Simulation summary

| compound | case | theory | remark | result |
|---|---|---|---|---|
| Cl-covered Si(110) | reaction SiH2(g) + Cl* → SiH2Cl* (insertion in a surface bond) at a surface Si atom, 1.25 nm² cell | RPBE//r²SCAN+rVV10 | not checked against measurements; a structure isn't fully relaxed; includes the strain of a crowded layer | adsorption energy before reaction (negative if bound) -0.01 eV; reaction energy (from the separated reactants to the product) -2.06 eV |
| clean germanium (100) surface with buckled dimers in a p(2×2) arrangement | etch step PF3(g) → F (on 1 Ge) + PF2 (on 1 Ge) (PF3 breaking its P-F bond), 1.28 nm² cell | RPBE//r²SCAN+rVV10 | not checked against measurements | adsorption energy before reaction (negative if bound) -0.04 eV; reaction energy (from the separated reactants to the product) -0.06 eV |
| amorphous SiO2 with 4.1 OH/nm² | reaction O-H* + SiMe3(NC4H8) → O-SiMe3* + pyrrolidine (first ligand exchange), 1.45 nm² cell | rev-vdW-DF2//r²SCAN+rVV10 | not checked against measurements; one patch of a glass that a learned potential made | adsorption energy before reaction (negative if bound) -1.16 eV; reaction energy (from the separated reactants to the separated products) -0.89 eV; reaction energy (from the separated reactants to the adsorbed products, before desorption) -1.80 eV; desorption energy of the gaseous product 0.91 eV |
| Cl-covered Si0.5Ge0.5(001) 2×1 surface, epitaxially strained by −2.0% to match Si | reaction SiH4(g) + Cl* → H* + SiH3Cl(g) (exchange with a surface group; the two bonds swap partners) at a surface Si atom, 2.36 nm² cell | rev-vdW-DF2//r²SCAN+rVV10 | not checked against measurements; one random arrangement of the alloy | adsorption energy before reaction (negative if bound) -0.13 eV; reaction energy (from the separated reactants to the separated products) 0.01 eV; reaction energy (from the separated reactants to the adsorbed products, before desorption) -0.03 eV; desorption energy of the gaseous product 0.03 eV |